tetragonal intermetallic AgCuIn₂ (I4/mmm, No. 139) / GGA-PBEsol / lowest optical-branch frequency at the BZ center (negative for an imaginary mode): 71.12 cm^-1
rhombohedral In₂Al₅As₆Sb (R3m, No. 160), under biaxial strain of -1.5% in the (0001) plane / r2SCAN+D3(BJ) / V/N: 24.3 A^3/atom
PdF2-type magnesium difluoride / DFT-LDA / relative energy (rutile phase = 0): 40.80 meV atom⁻¹
tetragonal ordered Sc₀.₈₇₅Ga₀.₁₂₅N (P4/mmm, No. 123), in the unit cell of Sc₇InN₈ / HSE06 hybrid DFT / average nearest-neighbor distance ⟨d_NN⟩: 2.218 Å / ⟨d⟩ from the Ga site to its 6 NNs: 2.223 Å